Calculated properties

With ωB97M-V//r2SCAN+rVV10, we obtain for the etch step (*Ge)2(*GeF)SiF + HF(g) → (*Ge)2SiF2 + *GeHF (HF breaking the Si-Ge dimer bond; Ge in place of three of the site's Si neighbours) on Si(100)-(2×1), with one F on each dimer atom (1.18 nm² cell) (remark: not checked against measurements) an adsorption energy before reaction (negative if bound) of -0.45 eV and a reaction energy (from the separated reactants to the product) of -1.74 eV. Calculations on I atom elimination from TaI3 upon gas-phase electron capture to leave the TaI2⁻ anion with r2SCAN-D4//ωB97X-D3(BJ) (remark: not checked against measurements; includes a large, rough spin-orbit shift; a ground state's spin is unsure) yield a thermochemical threshold energy at 0 K of 1.88 eV. Calculations on Zn on Si's site in 3C-SiC [F-43m] (charge -2) with DFT-PBEsol yield an on-site force constant of Zn (in any direction) of 12.6 eV/Å². Calculations on Cd_i in amorphous Al2O3 (charge state 0, averaged over the lowest-energy site in each cell) with DFT-r2SCAN (remark: this method missed its lab check; a learned potential made the glass) yield a distance from Cd to its nearest atom of 2.37 Å. Calculations on an O atom (bonded to 2 Ga and 1 Zn; 3.06 Å from the defect) at an O vacancy (charge +2; the missing O was bonded to 2 In and 1 Ga; nearest metals In at 2.4 Å, Ga at 2.6 Å, Ga at 2.8 Å, In at 3.0 Å and Ga at 3.2 Å) in amorphous InGaZnO_x (In/Ga/Zn molar ratio 1/2/1) with HSE06 on r2SCAN geometries (remark: such values missed their lab check; a learned potential made the glass) yield a quadrupole coupling C_Q of ¹⁷O of 5.39 MHz. With DFT-PBEsol, we obtain for a He interstitial defect in fcc iridium [Fm-3m] (ground-state configuration along the migration path) (remark: this method missed its lab check) a lowest principal value of the elastic dipole (positive if it expands the crystal) of 11.6 eV, a middle principal value of the elastic dipole (positive if it expands the crystal) of 16.2 eV and a highest principal value of the elastic dipole (positive if it expands the crystal) of 22.8 eV. Calculations on TaIrTe4 [Pmn21] (r2SCAN structure, axes a < b < c) with LAK + Boltzmann transport with a constant mean free path (remark: the same calculation in r2SCAN missed its lab check; without dispersion, so weakly bound layers or chains may lie too far apart; its Fermi surface is small, so slight doping could change this greatly; so anisotropic that a polycrystal's value can lie far from the mean; numerically unsure, as it hardly conducts in one direction) yield an apparent carrier density from the size of the mean Hall coefficient at 295 K of 0.0303 ×10²² cm⁻³. With DLPNO-CCSD(T)/CBS//B3LYP-D4 plus ωB97M-V/SMD solvation, we obtain for the aqueous cleavage of the Si-Si bond of SiH3-SiH3 (a cluster model of silicon) by HO2⁻ (keeping its O-O bond) (explicit solvation by 3 further H2O, 1 mol dm⁻³ etchant, by an associative mechanism) (remark: this method missed its lab check; no saddle was found, so a constrained structure stands in for it) a Gibbs energy of the second transition state relative to the separated reactants (Si-Si breaks, 25 °C) of 58.2 kJ/mol. Calculations on polar orthorhombic (Pca21) ZrO2 with Sc on 3.12% of the cation sites and V on 3.12% of the cation sites (stress-free, one quasi-random Zr30ScVO64 cell, single domain, axis 1 the long one and 3 along the polarization as counted from fluorite) with DFT-PBEsol (remark: not checked against measurements) yield a piezoelectric constant e33 of -1.64 C/m², a piezoelectric constant e31 of -2.19 C/m², a piezoelectric constant e32 of -2.04 C/m², a piezoelectric constant e15 of -0.38 C/m² and a piezoelectric constant e24 of 0.77 C/m². Calculations on H adatom on bcc Mo(100), one per surface cell (slab supercell with a 159 Å² surface area per side) with PBEsol + Boltzmann transport (remark: the same calculation in r2SCAN missed its lab check; the bare face reconstructs in this cell) yield a diffuseness 1 - p of electron scattering (share of drift momentum lost, 0 if specular) of 0.658, an added resistivity times thickness per surface of a thick film of 8.06 μΩ cm nm, a diffuse-scattering cross-section per defect of 5.8 Å² and a rise in resistivity times thickness over the clean surface's, scaled to one defect per nm² of 0.72 μΩ cm nm. With r2SCAN+rVV10//rev-vdW-DF2, we obtain for the reaction Ru(CF3C(O)CC(CF3)O)(hfac)(CO)2* → Ru(hfac)(CO)2* + CF3C(O)CC(CF3)O* on Ru(0001) (hfac: hexafluoroacetylacetonate) (remark: this method puts whole depositions too far uphill) a reaction energy (each species adsorbed separately) of -0.65 eV. With r2SCAN + Landauer transport, we obtain for the C54 TiSi2 (131) twin boundary (a shortest, c longest) (remark: this method missed its lab check on pure metals' clean boundaries) a specific resistance of 1.93 fΩ m², a mean electron reflection probability of 54.7 % and a Landauer conductance per area of 0.2831 ×10¹⁵ S/m².